the ThCu2P2(0001)/PbBr2(001) heterojunction was studied in r2SCAN+rVV10 with HSE06 band edges, where its valence band offset Ev(ThCu2P2) − Ev(PbBr2) equals 2.53 eV. Within r2SCAN+rVV10 with HSE06 band edges, a 1T-TaS2 contact to 1L SnS (remark: this method failed a lab check: a barrier's change between two contacts, against spectra) is found to have an electron Schottky barrier of 1.801 eV and a hole Schottky barrier of 0.337 eV. Within r2SCAN+rVV10 with HSE06 band edges, I41/amd Sn(110) on I4/mcm SrS2(112) (remark: this method failed a lab check: a barrier's change between two metals on one substrate) is found to have an electron Schottky barrier of 1.28 eV and a hole Schottky barrier of 1.10 eV. Within DFT (r2SCAN), a Hf3Ca/a-Al2O3 gate stack (remark: a learned potential made the glass) is found to have a separated-electrode WF of 2.699 eV and an unrelaxed work of adhesion of 2.800 J m⁻². Within r2SCAN+rVV10, Pnma LaLuO3(100) on Fd-3m MgAl2O4(110) is found to have a work of separation W_sep of 2.84 J m⁻², a shortest film–substrate distance of 1.80 angstrom and a dipole potential step across the interface of -0.77 eV. a SiGe(110)/AlInP2(100) [zincblende (110)] junction, coincidence cell 3 was studied in r2SCAN+rVV10, where its ideal work of separation equals 1.78 J m⁻², its shortest cross-interface distance d_min equals 2.29 angstrom and its potential energy step across the interfacial dipole layer equals 0.23 eV. Within r2SCAN with HSE06 band edges, the Mo3P–F-terminated diamond(100) interface (remark: this method failed its lab check) is found to have an electron Schottky barrier of 1.24 eV and a hole Schottky barrier of 4.06 eV. Within r2SCAN+rVV10, the interface between Ir(111) and C(001) (diamond structure) (remark: this method failed its lab check) is found to have a work of separation W_sep of 4.02 J m⁻², a metal–substrate work of adhesion Wa (not exceeding 2σ_metal) of 4.02 J m⁻² and an equilibrium contact angle of 68 degrees. CoGa3(001) on top of Li3TaO4(001) was studied in r2SCAN+rVV10 with HSE06 band edges (remark: this method failed a lab check: a barrier's change between two metals on one substrate), where its electron Schottky barrier equals 2.33 eV and its hole Schottky barrier equals 3.83 eV. the NiSi2–Si(100) interface, with Ba segregated at the interface was studied in DFT (r2SCAN), where its interface energy equals 0.75 J m⁻². Within r2SCAN+rVV10 with HSE06 band edges, the rhombohedral BaTiO3(11-20)/InN(11-20) heterojunction is found to have a valence band offset Ev(BaTiO3) − Ev(InN) of -2.08 eV and a conduction band offset Ec(BaTiO3) − Ec(InN) of 0.90 eV. Pnma Cr3C2(001) on Pa-3 RuS2(100) was studied in r2SCAN+rVV10 (remark: this method failed a lab check: work of separation), where its work of separation W_sep equals 3.34 J m⁻². Within DFT (r2SCAN), crystalline TaAlC2 on amorphous Al2O3 (remark: a learned potential made the glass; this method failed its lab check) is found to have a metal gate effective work function of 4.682 eV. Within r2SCAN+rVV10, a Ge(110)/AlGaAs2(112) [zincblende (110)] junction, coincidence cell 2 is found to have an ideal work of separation of 2.11 J m⁻², a shortest cross-interface distance d_min of 2.44 angstrom and a potential energy step across the interfacial dipole layer of 0.22 eV. Within DFT (r2SCAN), an a-SiO2/largely crystalline HfO2 stack with a dipole layer of 50% V/50% Y oxide (remark: a learned potential made the glass) is found to have a change in threshold voltage of -0.261 V, a thickness increase of 3.122 angstrom and a per-cation energy referenced to the corresponding crystalline oxide of -0.210 eV. a largely disordered Ba3Al/a-HfO2 gate stack, with 4.5 O/nm² at the interface was studied in DFT (r2SCAN) (remark: a learned potential made the glass; this method failed its lab check), where its metal gate effective work function equals 3.393 eV. the MgTi2O5(110)/Ca3Ti2O7(110) heterojunction was studied in r2SCAN+rVV10 with HSE06 band edges, where its valence band offset Ev(MgTi2O5) − Ev(Ca3Ti2O7) equals 0.25 eV and its conduction band offset Ec(MgTi2O5) − Ec(Ca3Ti2O7) equals 0.67 eV. Within r2SCAN with HSE06 band edges, Ca on InGaP2(001) (remark: this method failed a lab check: a barrier's change between two contacts on one III–V crystal; this method failed a lab check: a barrier's change between two nitrides or other such compounds on Si or Ge) is found to have an electron Schottky barrier of 0.22 eV and a hole Schottky barrier of 1.51 eV. the interface between RuAl(110) and YF3(010) (β-YF3 type) was studied in r2SCAN+rVV10 (remark: this method failed a lab check: a work of adhesion's change between two substrates), where its work of separation W_sep equals 0.50 J m⁻², its metal–substrate work of adhesion Wa (not exceeding 2σ_metal) equals 0.50 J m⁻² and its equilibrium contact angle equals 144 degrees. Within DFT (r2SCAN), the ScPd–Ga2AsP(001) interface is found to have an interface energy of -0.10 J m⁻². a MgPd(110)/PbSe(110) junction was studied in r2SCAN+rVV10 (remark: this method failed a lab check: work of separation), where its work of separation W_sep equals 1.21 J m⁻². Zr3Si2 on CdZnTe2(001) was studied in r2SCAN with HSE06 band edges (remark: this method failed its lab check), where its electron Schottky barrier equals 0.31 eV and its hole Schottky barrier equals 1.17 eV. Within r2SCAN+rVV10 with HSE06 band edges, MoTeSe on GeSe is found to have a conduction band offset Ec(MoTeSe) − Ec(GeSe) of -0.955 eV. a crystalline Zr3TiN4/a-Al2O3 gate stack, with 4.5 O/nm² at the interface was studied in DFT (r2SCAN) (remark: a learned potential made the glass; this method failed its lab check), where its metal gate effective work function equals 4.757 eV.